Calculated properties

With r2SCAN ΔSCF on r2SCAN+rVV10 geometries, we obtain for an N atom (bonded to 2 C and Si, and to Pt of the surface; one of 2 alike) of intact adsorbed SiMe2(NMe2)2 on bare Pt(111) surface (surface coverage 0.94 nm⁻²) (remark: its lab check passed, but had no case like this) a core-level N 1s binding energy (from the Fermi level, calibrated to one measured line) of 399.34 eV.

Calculations on the carbon-copper pair (C_O–Cu_i) in α-aluminum(III) oxide (charge 0, spin 1/2, about C1 symmetry, nucleus: O with 4 Al at 1.88 to 2.12 Å and 1 Cu at 2.06 Å, 2.06 Å from the atom with the most spin) with HSE06 yield a principal ¹⁷O hyperfine value (smallest in size) of -26.9 MHz, a principal ¹⁷O hyperfine value (middle in size) of -27.2 MHz, a principal ¹⁷O hyperfine value (largest in size) of -51.3 MHz and a core-polarization part of the isotropic ¹⁷O hyperfine coupling of 6.00 MHz.

With r2SCAN+rVV10, we obtain for zinc blende AlN co-doped with 16.7% Ga and 16.7% Y on the cation sites (cell and ions relaxed to zero stress, single Al32Ga8Y8N48 SQS cell) (remark: not checked against measurements) an energy relative to the wurtzite phase of 52.0 meV per formula unit.

With PBE0-D3(BJ) on r2SCAN+rVV10 geometries, we obtain for the reaction Al-N + NH3 → Al-NH2 + H-N of one molecule with one Al-N bond in amorphous Al3O3N (at one 1.91 Å bond picked as typical, with the attacked Al bonded to 1 O and 3 N, and the leaving N to 4 Al at angles of 87°, 113° and 114° to the bond) (remark: the same calculation in r2SCAN+rVV10 missed its lab check on reaction energies; a learned potential made the glass; other bonds change too; the search is unsure in glasses with a metal; the attacked bond doesn't fully break) a reaction energy (from the free gas and the empty glass, negative if favourable) of 1.71 eV.

With HSE06 ΔSCF on r2SCAN+rVV10 geometries, we obtain for a surface Ga atom (bonded to 3 N, and to N of the adsorbate; level with the adsorbate-free surface's top heavy atom) beside intact adsorbed NH3 on clean (10-10) surface of GaN (surface coverage 1.01 nm⁻²) (remark: its lab check passed, but had no case like this) a core-level Ga 2p3/2 binding-energy shift (relative to the substrate's own line) of 0.40 eV.

Calculations on an In atom (bonded to 5 O; to 6 O without the defect; 2.46 Å from the defect) at an O vacancy holding one H (charge +1; as H on metal; the missing O was bonded to 4 In; nearest metals In at 2.0 Å, In at 2.3 Å, In at 2.5 Å, In at 2.9 Å and Zn at 3.4 Å) in indium zinc oxide (amorphous, 5 In per 1 Zn) with HSE06 on r2SCAN geometries (remark: such values missed their lab check, which had only other elements; a learned potential made the glass) yield a quadrupole coupling C_Q of ¹¹⁵In of -270 MHz.

With a mean-field microkinetic model on optB88-vdW//rev-vdW-DF2 (worse than guessing on published processes), we obtain for thermal ALD cycle IrCl(CO)3/purge/1,3-cyclohexadiene/purge for Ir growth on Ir(111) (doses: 10 Pa for 2 s then 100 Pa for 10 s, with 5 s purges, chd: 1,3-cyclohexadiene) (remark: this model missed its lab check; the model has no sink for the precursor's carbon, so any that stays limits growth; unlimited, CVD-like growth from an endless supply of gas, with solid C favoured) a net Ir growth per cycle (300 °C) of 1.6 atoms/nm² and a net Ir growth per cycle (400 °C) of 97 atoms/nm².

With r2SCAN + a Boltzmann size-effect model, we obtain for Co2MoB4 (Immm, No. 71) (single-crystalline, (010) top surface, I ∥ [100], specularity parameter p = 0 at all surfaces) (remark: not checked against measurements; its bulk resistivity comes from a calculation that missed its lab check) a square-wire resistivity at 295 K (5 nm wide) of 37.9 μΩ cm, a square-wire resistivity at 295 K (10 nm wide) of 24.3 μΩ cm and a square-wire resistivity at 295 K (20 nm wide) of 17.2 μΩ cm.

Calculations on a C atom (in C8H24N4Ta; bonded to 3 H and N; C-N 1.45 Å; one of 2 alike) of the adsorbed product of the step Ta(NMe2)5 → Ta(NMe2)4* + NMe2* on bare anatase TiO2(101) (coverage 0.86 per nm²) with PBEsol ΔSCF on r2SCAN+rVV10 geometries (remark: not checked against measurements; the product may have lower forms) yield a core-level C 1s binding-energy shift (relative to C bonded to 3 H and N in gaseous Ta(NMe2)5) of 0.83 eV.

Calculations on a cobalt-on-zirconium substitution (Co_Zr) in baddeleyite (zirconium(IV) oxide) (charge -1, spin 2, about C1 symmetry, nucleus: O with 1 Co at 1.95 Å and 2 Zr at 2.08 to 2.14 Å, 1.95 Å from the atom with the most spin) with HSE06 yield a principal ¹⁷O hyperfine value (smallest in size) of -10.1 MHz, a principal ¹⁷O hyperfine value (middle in size) of -17.5 MHz, a principal ¹⁷O hyperfine value (largest in size) of -24.5 MHz and a core-polarization part of the isotropic ¹⁷O hyperfine coupling of 5.41 MHz.

Calculations on an O atom (bonded to 1 In and 2 Ga at 1.85 to 2.22 Å) in amorphous InGaZnO_x (In/Ga/Zn molar ratio 1/2/1) (quenched sample no. 7, free of defects) with r2SCAN (remark: such values missed their lab check; a learned potential made the glass) yield a quadrupole coupling C_Q of ¹⁷O of 5.61 MHz and a field-gradient asymmetry η of 0.54.

Calculations on Al(Me-amd)I2 adsorbed on Al-terminated Ni2Al3(10-11) (Me-amd: N,N'-dimethylacetamidinate) with optB88-vdW//rev-vdW-DF2 (remark: the same calculation in rev-vdW-DF2 missed its lab check on binding energies; an adsorbate has partly split; some starts fell apart, so it may be short-lived) yield a harmonic free energy of adsorption at 10 Pa (200 °C) of -1.19 eV, a harmonic free energy of adsorption at 10 Pa (300 °C) of -0.83 eV and a harmonic free energy of adsorption at 10 Pa (400 °C) of -0.48 eV.

With HSE06 on r2SCAN geometries, we obtain for an O atom (bonded to 3 In; 2.83 Å from the defect) at an O vacancy holding one H (charge -1; as H on metal; the missing O was bonded to 4 In; nearest metals In at 1.9 Å, In at 1.9 Å, In at 2.2 Å, In at 2.7 Å and In at 3.9 Å) in amorphous In-Ga-Zn oxide (In:Ga:Zn = 4:1:1) (remark: such values missed their lab check; a learned potential made the glass; it may ionize in a larger cell; metals trap two of the electrons, and in HSE06 such forms are almost never as stable as charge +1) a quadrupole coupling C_Q of ¹⁷O of 5.48 MHz.

Calculations on the Σ3 (77-5)/(-1 -1 11)[1-10] asymmetric tilt grain boundary in fcc Ag with PBEsol + Landauer transport (remark: the same calculation in r2SCAN missed its lab check; may depend on the cell's size) yield a specific resistance of 0.125 fΩ m², a mean electron reflection probability (incident from the (77-5) grain) of 9.95 %, a mean electron reflection probability (incident from the (-1 -1 11) grain) of 9.43 % and a Landauer conductance per area of 0.7770 ×10¹⁵ S/m².

Calculations on the reaction Ti(N(CH3)2)2Cl2* + SiH3* → Ti(N(CH3)2)2Cl* + SiH3Cl* on Si/Ti-terminated C54-TiSi2(131) (axes a < b < c) with r2SCAN+rVV10//rev-vdW-DF2 (remark: the same calculation in rev-vdW-DF2 missed its lab check) yield an activation barrier from the separately adsorbed reactants of 1.54 eV.

Calculations on the reaction of H3O⁺(aq) with the GeO2 model cluster Ge(OH)3-OGe(OH)3 that hydrolyzes the Ge–O bond (no further explicit waters, etchant at 1 mol/L, associative path) with PBE0-D3(BJ)/SMD//B3LYP-D4 (remark: this method missed its lab check; the change with temperature is unreliable; with so few waters the barrier may be far off) yield a log10 of the Eyring rate per bond in s⁻¹ (80 °C, 1 mol/L of etchant) of 3.0 and a log10 of the Eyring rate per bond in s⁻¹ (160 °C, 1 mol/L of etchant) of 4.9.